Calculated properties

- F4̄3m AlP(110) with a Pmmn CuTe(001) overlayer: r²SCAN+rVV10 with HSE06 band edges (remark: this method failed a lab check: a barrier's change between two metals on one substrate) φBn 1.11 eV, φBp 1.15 eV
- Pnma ThSe₂(001) on P4/nmm NaMgAs(001), coincidence cell 2: r²SCAN+rVV10 work of separation 0.611 J/m^2, shortest film–substrate distance 2.63 angstrom, interface dipole potential step ΔV 2.46 eV
- Fm3̄m Pd(100) on P2₁/c TaON(111): r²SCAN+rVV10 shortest film–substrate distance 2.04 angstrom, interface dipole potential step ΔV 0.0891 eV
- P42/mnm TaO2(100) on Fm-3m VH2(111): r²SCAN+rVV10 work of separation 1.78 J/m^2, shortest film–substrate distance 1.83 angstrom, V_CPD -0.353 eV
- Im3̄m W(110) on Pm3̄m NdCd(110): r²SCAN+rVV10 work of separation 3.06 J/m^2, shortest film–substrate distance 2.83 angstrom, V_CPD 1.43 eV
- P6₃/mmc MoS₂(0001) with a P6₃/mmc Ti₂GaC(0001) overlayer, coincidence cell 2: r²SCAN+rVV10 with HSE06 band edges (remark: this method failed a lab check: a barrier's change between two metals on one substrate) φBn 0.678 eV, φBp 0.769 eV
- P4/nmm NaMgAs(001) deposited on P6₃/mmc MoTe₂(0001), coincidence cell 2: r²SCAN+rVV10 with HSE06 band edges band offset VBM(NaMgAs) − VBM(MoTe₂) 0.810 eV, band offset CBM(NaMgAs) − CBM(MoTe₂) 1.36 eV
- Ti₂Se (P6₃/mmc, no. 194): r²SCAN first-step mass gain due to Mg uptake 4.0 %